DFT results

rev-vdW-DF2 predicts that C substituting for one Al atom at a depth of 2.9 Å in Al-terminated NiAl(100) (remark: this method missed its lab check on pure metals; metastable, as a structure with a displaced host atom lies lower; reference state: a host atom moved far off its site; reference state: metastable, as a structure with a displaced host atom lies lower) has a seg. energy (ref. like site at depth 5.7 Å, negative favors this site) of -0.38 eV.